Simulation summary

[r²SCAN+rVV10 shifted to the HSE06 gap] Bi1 Cs1 Se2 (space group R3m): n⊥c (λ = 589 nm) = 3.63, refractive index nc at 589 nm = 3.16
[DFT (r2SCAN)] In1 Pd2 Pt6 (space group P4_2/mnm): interband part of Im ε(ω) at a photon energy of 0.5 eV = 154, interband part of Im ε(ω) at a photon energy of 0.75 eV = 79, interband part of Im ε(ω) at a photon energy of 1 eV = 50, interband part of Im ε(ω) at a photon energy of 1.25 eV = 35, interband part of Im ε(ω) at a photon energy of 1.5 eV = 29, interband part of Im ε(ω) at a photon energy of 2 eV = 19
[DFT (r2SCAN)] Au1 C1 La2 Ni1 (space group P4/mmm): E_f = -0.51 eV/atom
[DFT (r2SCAN)] Al8 Mg1 (space group I4/mmm): average Bader charge of Mg = 1.54 e, average Bader charge of Al = -0.19 e
[r²SCAN+U+rVV10] Cl8 Fe1 Mn3 (space group C2/m): first-neighbor distance r(Fe–Cl) = 2.49 Å, first-neighbor distance r(Mn–Cl) = 2.53 Å
[r²SCAN+U] KMnCl3·2H2O (space group P-1): electron effective mass m* along a direction tilted 20° from the reciprocal axis a* = 0.40 m_0, electron effective mass along a direction 20° from [001] = 0.42 m_0, electron effective mass at 18° from the normal to the ac plane = 0.46 m_0
[r²SCAN+rVV10 shifted to the HSE06 gap] Ag1 Ca1 Te3 Y1 (space group C2/m): refractive index extrapolated to infinite wavelength = 2.93, electronic part of the relative permittivity (εel) = 8.57, refractive index at a wavelength of 589 nm = 3.46, zero-frequency electronic birefringence Δn(0) = 0.111, 589 nm birefringence = 0.242, direct absorption onset at α = 1 μm⁻¹ = 1.72 eV
[DFT (r2SCAN)] B2 Fe1 Rh1 Ru4 Sc2 (space group P4/mbm): E_f = -0.57 eV/atom